{"compound": "L12 TaIr₃(3 1 1) slab", "system": "5.9 Å film", "method": "LDA", "work function [eV]": 4.43}
{"compound": "RhPt2Bi4", "system": "(001) film, about 12 Å thick (on the ordered crystal's own axes), with As for the outermost Bi", "method": "MGGAC", "work function [eV]": 5.12}